Computed values

Crystal & Symmetry & Theory & Remark & net magnetization [Bohr magnetons per atom] \\
\hline
CaPd$_2$P$_2$ & I4/mmm & r2SCAN+rVV10 & - & 0.00 \\
ScZr3 & P63/mmc & DFT-r2SCAN & - & 0.00 \\
NpTi$_2$O$_6$ & C2/m & DFT-r2SCAN & - & 0.00 \\
c-boron nitride & - & DFT-HSE06 & - & 0.00 \\
SrRh$_6$As$_4$ & P-6m2 & DFT-r2SCAN & - & 0.00 \\
CaHg$_{16}$Cd$_{15}$O$_{32}$ & C2/m & r2SCANh & - & 0.00 \\
La$_5$Si$_3$O$_{13}$ & P6$_3$/m & DFT-r2SCAN & - & 0.00 \\
CsPrSe2 & R-3m & r2SCAN+rVV10 & 4f moments left out & 0.00 \\